First-principles data

r2SCAN predicts that tetragonal Ta54F in #115 (without spin polarization) has a density of 16.48 g/cm³, a cohesive energy of 7.85 eV/atom and a states at Fermi level of 1.143 per eV per atom.